Computed values

compound & theory & remark & Schottky barrier Φ$_n$ [eV] & Schottky barrier Φ$_p$ [eV] \\
\hline
Si (110) contacted by Sc$_3$Si$_5$, with interfacial C & r2SCAN with HSE06 band edges & this method failed its lab check & 0.62 & 0.50 \\